Benchmark for Ca(NH2)2 (I41/amd)

Density
- calculated, DFT-r2SCAN: 1.75 g/cm³
- calculated, r²SCAN+rVV10: 1.78 g/cm³
- experiment: 1.74 g/cm³ (anatase type, pycnometry)
- experiment: 1.73 g/cm³

Formation energy
- calculated, r²SCAN+rVV10: -0.708 eV/atom
- calculated, DFT-r2SCAN: -0.678 eV/atom
- experiment: -383.2 kJ/mol, or -0.5674 eV/atom (formation enthalpy, 298.15 K)
- experiment: -91.6 kcal/mol, or -0.567 eV/atom (formation enthalpy, 298 K)
- experiment: -383.4 kJ/mol, or -0.5677 eV/atom (formation enthalpy)